Compound, System, Functional, Remark, Result
(101) surface of α-cristobalite SiO2 with 4.9 Q³ silanols/nm², "band of the Hf-O stretch of OH bonded to Hf (one mode per cell) at the reacting site after the step O-HfCl3* + H2O → O-HfCl2(OH)* + HCl (earlier: HfCl4 binds at O-H and loses Cl as HCl), cell covering 1.6 square nanometres", PBEsol, "such values missed their lab check in r2SCAN+rVV10; the product may have lower forms; less sure, as it couples to atoms that were held", harmonic wavenumber 561 cm-1
clean Si(001)-2×1, "band of the Si-H stretch of SiH bonded to two Cl and Si (one mode per cell) at the reacting site after the step SiH2Cl2(g) → SiHCl2* + H* (at the two atoms of one dimer (bare Si and bare Si)), 2.4 nm² cell", r2SCAN+rVV10, the product may have lower forms, harmonic wavenumber 2206 cm-1; anharmonic wavenumber (Morse estimate) 2125 cm-1; harmonic wavenumber with D in place of H 1587 cm-1